According to r2SCAN ΔSCF on r2SCAN+rVV10 geometries, a surface Al atom (bonded to 3 O and F, and to Cl of the adsorbate; 3.0 Å below the adsorbate-free surface's top heavy atom) beside reacted HfCl4 (split into Cl3Hf (on F and O) and Cl (on Al)) on amorphous Al2O3 with 7.2 F per nm² (coverage 0.90 per nm²) (remark: its lab check passed, but had no case like this; one small patch, and a learned potential made the glass; the surface is metastable, as it has a lower form; other products may be lower) has an Al 2p3/2 binding energy shift relative to the substrate peak of -0.13 eV, an Al 2p3/2 XPS shift due to initial-state effects, measured from the substrate's own peak of -0.15 eV and a core-hole screening contribution to the Al 2p3/2 BE shift relative to the substrate signal of 0.02 eV.